Simulation summary

[r2SCAN+D3(BJ)] C2K2MgO6 (R-3m, #166), Al substitutional on C, 1 in 8: substitution energy = 0.46 eV